bare Si(100), with buckled dimers (p(2×2)) versus dried amorphous SiO2, with strained, exposed Si and 1.4 free OH per nm², initial uptake of (tert-butyl)phosphine with no inhibitor, precursor partial pressure 10 Pa
functional: transition-state theory on HSE06-D3(BJ)//r2SCAN+rVV10 (no better than guessing on published processes)
remark: r2SCAN+rVV10 missed its lab check on sticking probabilities; first steps on ideal surfaces, not a film's selectivity; one patch of a glass that a learned potential made; the limits are for a further step that takes 1 s or no time; the slab has a lower form; this approach missed its lab check on selectivity; uptake on bare Si may be too low
lower bound on log10 S at 400 °C (S being the uptake rate on bare Si divided by that on dried SiO₂): 1.8
lower bound on log10 S at 500 °C (S being the uptake rate on bare Si divided by that on dried SiO₂): 0.1
lower bound on log10 S at 600 °C (S being the uptake rate on bare Si divided by that on dried SiO₂): -1.0
upper bound on log10 of the uptake rate ratio of bare Si to dried SiO₂ at 400 °C: 6.6
upper bound on log10 of the uptake rate ratio of bare Si to dried SiO₂ at 500 °C: 8.2
upper bound on log10 of the uptake rate ratio of bare Si to dried SiO₂ at 600 °C: 9.2